Simulation summary

Within r²SCAN, Ag4In5 (C2/m) is found to have an average volume per atom of 22.1 Å³ per atom. Within r²SCAN, L12 Ni3Pt (Pm-3m) is found to have an average volume per atom of 11.9 Å³ per atom. Within r²SCAN, BaSc(AsO4)2 (C2/m) is found to have an average volume per atom of 15.5 Å³ per atom. Sr2Ti6O11N2 (Cm) was studied in r²SCAN, where its average volume per atom equals 12.4 Å³ per atom.